Calculated properties

Q: What does MACE-MPA-0 (machine-learned potential) give for In₃Ga₃N₄Sb₂ (space group #8) (-1.5% equibiaxial strain in (100))?
A: The volume per atom is 18.4 Å³/atom.

Task: estimate the PBE0 result for Na₄NBr (space group #187) (at the lattice parameters of Na₄NCl).
Answer: calculated energy band gap 0.53 eV

Task: estimate the PET-OMat-S (machine-learned potential) result for Nb₄AlN₅ (space group #12).
Answer: volume per atom 10.5 Å³/atom

Task: estimate the GGA-PBEsol result for PbCo₂TiO₆ (space group #146).
Answer: volume per atom 10.6 Å³/atom